Calculated properties

Q: What does LDA give for an atomically thin sheet of NbSnS2Se2 (space group Cm, monoclinic) (2 layers)?
A: The electron work function is 5.8 eV.

Q: What does PBEsol give for substitutional vanadium on the W site in a sheet of WS2 (tungsten disulfide) (14.3% V)?
A: The electron work function is 5.8 eV.

Q: What does r²SCAN give for a slab cut parallel to the (010) plane of PdNiSi2 (about 11 Å thick (on the ordered crystal's own axes), with Sn for the outermost Si)?
A: The electron work function is 4.6 eV.

Task: estimate the PBE result for the (110) facet of MnNiAl2 (space group P4/mmm, tetragonal) (9.9 Å film).
Answer: electron work function 4.6 eV

Task: estimate the rev-vdW-DF2 result for a slab cut parallel to the (010) plane of ordered TaAs0.5P0.5 (about 8 Å thick ({100} on the underlying tetragonal axes), with Sb for the outermost As).
Answer: electron work function 4.9 eV

Q: What does vdW-DF-C09 give for the (0001) surface of hcp Ni (space group P63/mmc) (12.1 Å film)?
A: The electron work function is 5.1 eV.
Measurements on Ni (Fm-3m) find a work function of 5.22 eV.

Task: estimate the PBEsol result for the (010) facet of TaMo (space group Cmmm, orthorhombic) (11.6 Å film).
Answer: electron work function 4.7 eV

Q: What does LDA give for an atomically thin sheet of PtTe (space group R-3m, rhombohedral) (1 layer)?
A: The electron work function is 4.8 eV.